Ni2Sn3 (P-3m1); GGA-PBEsol; resistivity times mean free path, ρλ (in the basal plane) 9.924 10⁻¹⁶ Ω m²; resistivity times mean free path, ρλ (along c) 8.178 10⁻¹⁶ Ω m²; Poisson's ratio (Hill average) 0.407; longitudinal speed of sound in a polycrystal 3.740 km/s; transverse speed of sound in a polycrystal 1.483 km/s; elastic Debye temperature 189.1 K
CoAl3 (P4/mmm), at the lattice parameters of TiAl3; GGA-PBEsol; resistivity times mean free path, ρλ (in the basal plane) 9.474 10⁻¹⁶ Ω m²; resistivity times mean free path, ρλ (along c) 9.851 10⁻¹⁶ Ω m²
BaSrAuGe (R3m); r²SCAN; resistivity times mean free path, ρλ (in the basal plane) 23.36 10⁻¹⁶ Ω m²; resistivity times mean free path, ρλ (along c) 114.4 10⁻¹⁶ Ω m²
TiCoAl (I4mm), uniaxial strain ∥ [001]: -0.5%; r2SCAN+rVV10; resistivity times mean free path, ρλ (in the basal plane) 12.24 10⁻¹⁶ Ω m²; resistivity times mean free path, ρλ (along c) 14.36 10⁻¹⁶ Ω m²; energy relative to the unstrained cell 0.134 meV/atom; uniaxial stress, positive in tension -0.572 GPa
TiZr2 (I4/mmm); r²SCAN; resistivity times mean free path, ρλ (in the basal plane) 9.983 10⁻¹⁶ Ω m²; resistivity times mean free path, ρλ (along c) 7.947 10⁻¹⁶ Ω m²
Y3PtZn2 (P-3m1); GGA-PBEsol; resistivity times mean free path, ρλ (in the basal plane) 15.70 10⁻¹⁶ Ω m²; resistivity times mean free path, ρλ (along c) 22.42 10⁻¹⁶ Ω m²; Poisson's ratio (Hill average) 0.304; longitudinal speed of sound in a polycrystal 4.191 km/s; transverse speed of sound in a polycrystal 2.225 km/s; elastic Debye temperature 267.2 K
PtRu (R-3m); GGA-PBEsol; resistivity times mean free path, ρλ (in the basal plane) 4.280 10⁻¹⁶ Ω m²; resistivity times mean free path, ρλ (along c) 3.765 10⁻¹⁶ Ω m²
Hf2AlN (R-3m); r²SCAN; resistivity times mean free path, ρλ (in the basal plane) 16.37 10⁻¹⁶ Ω m²; resistivity times mean free path, ρλ (along c) 15.62 10⁻¹⁶ Ω m²
AuO (P42/mmc); BEEF-vdW; resistivity times mean free path, ρλ (in the basal plane) 20.80 10⁻¹⁶ Ω m²; resistivity times mean free path, ρλ (along c) 16.94 10⁻¹⁶ Ω m²
Hf2InC (R3m); r²SCAN; resistivity times mean free path, ρλ (in the basal plane) 16.15 10⁻¹⁶ Ω m²; resistivity times mean free path, ρλ (along c) 180.7 10⁻¹⁶ Ω m²
ZrTi2Ru (P4/mmm); r²SCAN; resistivity times mean free path, ρλ (in the basal plane) 8.584 10⁻¹⁶ Ω m²; resistivity times mean free path, ρλ (along c) 14.93 10⁻¹⁶ Ω m²
CaRu2Ga3 (P6/mmm); GGA-PBEsol; resistivity times mean free path, ρλ (in the basal plane) 28.73 10⁻¹⁶ Ω m²; resistivity times mean free path, ρλ (along c) 9.988 10⁻¹⁶ Ω m²; Poisson's ratio (Hill average) 0.320; longitudinal speed of sound in a polycrystal 5.043 km/s; transverse speed of sound in a polycrystal 2.592 km/s; elastic Debye temperature 335.2 K
ZrNb2Al (P4/mmm); GGA-PBEsol; resistivity times mean free path, ρλ (in the basal plane) 9.758 10⁻¹⁶ Ω m²; resistivity times mean free path, ρλ (along c) 9.614 10⁻¹⁶ Ω m²; Poisson's ratio (Hill average) 0.303; longitudinal speed of sound in a polycrystal 5.532 km/s; transverse speed of sound in a polycrystal 2.940 km/s; elastic Debye temperature 372.8 K
Mo2GaC (R3m); r²SCAN; resistivity times mean free path, ρλ (in the basal plane) 9.012 10⁻¹⁶ Ω m²
NbTaC2 (R-3m); r²SCAN; resistivity times mean free path, ρλ (in the basal plane) 7.667 10⁻¹⁶ Ω m²; resistivity times mean free path, ρλ (along c) 9.266 10⁻¹⁶ Ω m²
Ti2ZnGa (I4/mmm); r²SCAN; resistivity times mean free path, ρλ (in the basal plane) 9.360 10⁻¹⁶ Ω m²; resistivity times mean free path, ρλ (along c) 22.06 10⁻¹⁶ Ω m²
TaTiZnGa (I-4m2), on the lattice of ZrTiZnGa; GGA-PBEsol; resistivity times mean free path, ρλ (in the basal plane) 9.650 10⁻¹⁶ Ω m²; resistivity times mean free path, ρλ (along c) 28.75 10⁻¹⁶ Ω m²
VMo2 (I4/mmm); GGA-PBEsol; resistivity times mean free path, ρλ (in the basal plane) 7.202 10⁻¹⁶ Ω m²; resistivity times mean free path, ρλ (along c) 7.354 10⁻¹⁶ Ω m²
La2NiGa (R3m); r²SCAN; resistivity times mean free path, ρλ (in the basal plane) 16.20 10⁻¹⁶ Ω m²; resistivity times mean free path, ρλ (along c) 15.66 10⁻¹⁶ Ω m²
MgScTi (I4mm); r²SCAN; resistivity times mean free path, ρλ (in the basal plane) 16.67 10⁻¹⁶ Ω m²; resistivity times mean free path, ρλ (along c) 64.78 10⁻¹⁶ Ω m²
ScZrN (P3m1); optB88-vdW; resistivity times mean free path, ρλ (in the basal plane) 18.04 10⁻¹⁶ Ω m²; resistivity times mean free path, ρλ (along c) 25.59 10⁻¹⁶ Ω m²
LuLaO2 (R-3m); GGA-PBEsol; resistivity times mean free path, ρλ (in the basal plane) 16.99 10⁻¹⁶ Ω m²; resistivity times mean free path, ρλ (along c) 52.27 10⁻¹⁶ Ω m²; Poisson's ratio (Hill average) 0.213; longitudinal speed of sound in a polycrystal 5.219 km/s; transverse speed of sound in a polycrystal 3.153 km/s; elastic Debye temperature 425.4 K
LaYCu2Ge2 (P-3m1); GGA-PBEsol; resistivity times mean free path, ρλ (in the basal plane) 26.22 10⁻¹⁶ Ω m²; resistivity times mean free path, ρλ (along c) 51.38 10⁻¹⁶ Ω m²; Poisson's ratio (Hill average) 0.244; longitudinal speed of sound in a polycrystal 4.908 km/s; transverse speed of sound in a polycrystal 2.856 km/s; elastic Debye temperature 348.7 K
TaNiSi (F-43m), ε_biax = -2% in the (001) plane; r²SCAN; resistivity times mean free path, ρλ (in the basal plane) 9.073 10⁻¹⁶ Ω m²; resistivity times mean free path, ρλ (along c) 10.38 10⁻¹⁶ Ω m²; energy relative to the unstrained cell 11.66 meV/atom; mean in-plane stress, positive in tension -6.423 GPa